DFT results

hybrid DFT (HSE06) predicts that ordered ZrRhSb$_{0.25}$As$_{0.75}$ (space group P-43m) has a G$_{H}$ of 69.57 GPa, an E$_{VRH}$ of 182.7 GPa, a mixing enthalpy with respect to F-43m ZrRhSb and F-43m ZrRhAs of 18.58 meV per atom, a Poisson's ratio (Hill) of 0.313, a polycrystalline longitudinal elastic wave velocity v$_{l}$ of 5.582 km s⁻¹ and a S-wave velocity of the polycrystalline material of 2.911 km s⁻¹.
PET-MAD-S 1.6 (machine-learned potential) gives ordered Hf$_{0.125}$Zr$_{0.875}$Si (space group Cm) a G$_{H}$ of 89.85 GPa, an E$_{VRH}$ of 219.0 GPa, an ω$_{max}$(Γ) of the simulation cell of 401.6 cm-1, a mixing enthalpy with respect to Pnma HfSi and Pnma ZrSi of 1.440 meV per atom, a Poisson's ratio (Hill) of 0.219 and a polycrystalline longitudinal elastic wave velocity v$_{l}$ of 6.375 km s⁻¹.
PET-OMAD-S (machine-learned potential) gives ordered Zr$_{1.5}$Ti$_{0.5}$WSi$_{2}$ (space group Amm2) a G$_{H}$ of 97.25 GPa, an E$_{VRH}$ of 244.1 GPa, an ω$_{max}$(Γ) of the simulation cell of 467.5 cm-1, a mixing enthalpy with respect to P4/mbm Ti$_{2}$WSi$_{2}$ and P4/mbm Zr$_{2}$WSi$_{2}$ of 16.43 meV per atom, a Poisson's ratio (Hill) of 0.255 and a polycrystalline longitudinal elastic wave velocity v$_{l}$ of 5.983 km s⁻¹.
SevenNet-l3i5 (machine-learned potential) gives Sn$_{3}$HgSbP (space group P2$_{1}$/m) a G$_{H}$ of 4.41 GPa, an E$_{VRH}$ of 12.46 GPa, a Poisson's ratio (Hill) of 0.413, a polycrystalline longitudinal elastic wave velocity v$_{l}$ of 2.100 km s⁻¹, a S-wave velocity of the polycrystalline material of 0.807 km s⁻¹ and an elastic-constant Debye temperature T$_{D}$ of 88.70 K.
MACE-MPA-0 (machine-learned potential) gives Cs2K2Na4TeSe3 (space group Pm) a G$_{H}$ of 9.38 GPa, an E$_{VRH}$ of 24.17 GPa, an ω$_{max}$(Γ) of the simulation cell of 191.3 cm-1, a mixing enthalpy with respect to P21/m CsKNa$_{2}$Te$_{2}$ and P21/m CsKNa$_{2}$Se$_{2}$ of 9.941 meV per atom, a Poisson's ratio (Hill) of 0.288 and a polycrystalline longitudinal elastic wave velocity v$_{l}$ of 3.101 km s⁻¹.
MACE-MPA-0 (machine-learned potential) predicts that Mo$_{3}$W$_{4}$ (space group C2/m) has a G$_{H}$ of 137.2 GPa, an E$_{VRH}$ of 363.0 GPa, a Poisson's ratio (Hill) of 0.323, a polycrystalline longitudinal elastic wave velocity v$_{l}$ of 5.860 km s⁻¹, a S-wave velocity of the polycrystalline material of 2.996 km s⁻¹ and an elastic-constant Debye temperature T$_{D}$ of 397.5 K.
PET-OMAD-S+D3(BJ) (machine-learned potential) predicts that AuCaSrN (space group Cmcm) has a G$_{H}$ of 37.52 GPa, an E$_{VRH}$ of 94.40 GPa, a Poisson's ratio (Hill) of 0.258, a polycrystalline longitudinal elastic wave velocity v$_{l}$ of 4.037 km s⁻¹, a S-wave velocity of the polycrystalline material of 2.306 km s⁻¹ and an elastic-constant Debye temperature T$_{D}$ of 281.4 K.
EAM (force field) gives Co3PdNi2 (space group P-6m2) a G$_{H}$ of 59.48 GPa, an E$_{VRH}$ of 159.7 GPa, an elastic tensor component C$_{11}$ of 261.2 GPa, an elastic tensor component C$_{12}$ of 148.3 GPa, an elastic tensor component C$_{13}$ of 107.0 GPa and an elastic tensor component C$_{33}$ of 275.0 GPa.